Simulation summary

With SevenNet-l3i5 (machine-learned potential), we obtain for Hf3Rh2Cu (space group P4/mmm, tetragonal) (in the Hf3Co2Cu lattice) (remark: without LO-TO splitting) a top zone-centre optical mode of 166 1/cm.

With HSE12s, we obtain for PdPtIn2 (space group Fm-3m, cubic) (in the PdNiIn2 lattice) (remark: without LO-TO splitting) a top zone-centre optical mode of 169 1/cm.

With SevenNet-0 (machine-learned potential), we obtain for CdAl4P4Te (space group R3m, rhombohedral) (remark: without LO-TO splitting) a top zone-centre optical mode of 410 1/cm.

Calculations on Nb3Co2Cu (space group P-3m1, trigonal) with GGA-PBEsol (remark: without LO-TO splitting) yield a top zone-centre optical mode of 259 1/cm.